With B3LYP-D4/C-PCM with no outer waters, we obtain for the [Zr(OH)$_2$(H$_2$O)$_6$]²⁺ complex in water (dodecahedral, S = 0) an O–H bond length for the most positively charged H of 0.972 Å, a vibrational zero-point energy of 458.8 kJ mol⁻¹ and a coordination number of zirconium of 8.
Calculations on [RuO(O$_2$)(OH)$_2$(H$_2$O)](aq) (trigonal bipyramidal, triplet, ligand bound by 1 O; ligand, in any protonation state: peroxide) with B3LYP-D4/C-PCM with no outer waters (remark: a ligand is largely a radical, so the oxidation state is only formal) yield an O–H bond length for the most positively charged H of 0.974 Å, a vibrational zero-point energy of 162.7 kJ mol⁻¹ and a coordination number of ruthenium of 5.
With B3LYP-D4/C-PCM with no outer waters, we obtain for the aqueous [VO(O$_2$)(H$_2$O)$_4$]⁺ ion (distorted pentagonal bipyramidal, singlet, ligand bound by 2 O; ligand, in any protonation state: peroxide) an O–H bond length for the most positively charged H of 0.972 Å, a vibrational zero-point energy of 290.7 kJ mol⁻¹ and a coordination number of vanadium of 7.
Calculations on [Ce(C$_2$O$_4$)$_2$(H$_2$O)$_4$]⁻ dissolved in water (dodecahedral, doublet, ligand bound by 4 carboxyl O; ligand, in any protonation state: oxalate) with B3LYP-D4/C-PCM with no outer waters yield an O–H bond length for the most positively charged H of 0.970 Å, a vibrational zero-point energy of 378.4 kJ mol⁻¹ and a coordination number of cerium of 8.
Calculations on the [Ni(NH$_3$)$_5$(H$_2$O)]²⁺ complex in water (octahedral coordination, spin triplet) with B3LYP-D4/C-PCM with no outer waters yield an O–H bond length for the most positively charged H of 0.970 Å, a vibrational zero-point energy of 562.9 kJ mol⁻¹ and a coordination number of nickel of 6.
Calculations on [Hf(H$_2$NSO$_3$)(OH)$_3$(H$_2$O)$_2$](aq) (distorted octahedral, singlet, ligand bound by 1 sulfuryl O; ligand, in any protonation state: sulfamate) with B3LYP-D4/C-PCM with no outer waters yield an O–H bond length for the most positively charged H of 0.971 Å, a vibrational zero-point energy of 333.1 kJ mol⁻¹ and a coordination number of hafnium of 6.
Calculations on C$_3$H$_8$NO$_3$⁺ dissolved in water (singlet, protonated at alcohol O, amine N and carboxyl O; ligand, in any protonation state: L-serinate) with B3LYP-D4/C-PCM with no outer waters yield an O–H bond length for the most positively charged H of 0.977 Å and a vibrational zero-point energy of 332.5 kJ mol⁻¹.
With B3LYP-D4/C-PCM with no outer waters, we obtain for [BiCl$_4$(H$_2$O)$_2$]⁻ dissolved in water (singlet state, octahedral geometry) an O–H bond length for the most positively charged H of 0.972 Å, a vibrational zero-point energy of 130.8 kJ mol⁻¹ and a coordination number of bismuth of 6.